DFT results

With WC, we obtain for LiAg₂InCl₆ in R3 a hole effective mass (harmonic mean over directions) of 3.167 m₀. Calculations on wurtzite MgSe in P63mc (-1.5% uniaxial strain along [11-20]) with r2SCAN meta-GGA yield a hole effective mass (harmonic mean over directions) of 0.624 m₀, a strain energy of 0.943 meV per atom and a uniaxial stress σ (positive in tension) of -0.760 GPa.